a slab of Pca2_1 Hf0.5Zr0.5O2(111) in contact on both sides with the (111) surface of short-circuited platinum electrodes (6 cation planes thick, ordered alloy, fcc Pt strained to fit the film, abrupt single-domain model, polarization counted from cubic fluorite, with 1/2 N added for each outermost cation at its top interface, polarized away from the top interface, at the interface that the polarization points away from) was studied in r2SCAN+rVV10 (remark: not checked against measurements; an electrode reconstructed), where its number of contacts per unit area between film Hf and electrode Pt atoms equals 2.2 per nm², its length of the shortest contact between hafnium in the film and platinum in the electrode equals 3.61 Å and its average length of interfacial contacts between Hf atoms of the film and Pt atoms of the electrode equals 3.61 Å.